According to PBE, the (110) surface of Si2N2O (space group Cmc21) (18.8 Å film) has a computed band gap of 4.00 eV.

According to PBE+D3(BJ), a 2D form of Nb1 S2 Se2 W1 (space group Cm) (number of layers: 2) (remark: doubtful) has a work function of 5.82 eV.

Experiment gives KCl (Fm-3m) an ionisation energy of 8.72 eV (photoelectric threshold). According to PBEsol, the (001) surface of rock-salt KCl (space group Fm-3m) (12.4 Å film) has an ionization potential of 6.25 eV.

At the r2SCAN+rVV10 level, the (100) surface of Pb2SnSe3 (space group Immm) (4.3 Å film) (remark: doubtful: it includes the strain energy of another functional's geometry) shows a surface energy of 0.32 J/m².

At the PBE level, a neutral silver vacancy (V(Ag)) (site 1 of 2) in Ag3 Ge2 Zn3 (space group Pmm2) (supercell size: 32 atoms, reference: pure elements) shows a formation energy of 0.28 eV.

At the PBEsol level, a neutral H interstitial in tetragonal WSi2 (space group I4/mmm) (27-atom cell) shows a density of states within about 0.4 eV of the Fermi level of 0.150 states/eV per atom.

According to r2SCAN, a substitutional sulfur impurity at the phosphorus site (S(P)) in Ag1 P4 Ti1 Zn3 (space group P-43m) (1 in every 16 substituted) (remark: doubtful) has a density of states within about 0.4 eV of the Fermi level of 0.306 states/eV per atom.

According to PBE, a neutral Pb vacancy (next to 3 C) in a sheet of Pb3Si2C3 (32-atom cell) (remark: doubtful) has a density of states within about 0.4 eV of the Fermi level of 0.272 states/eV per atom.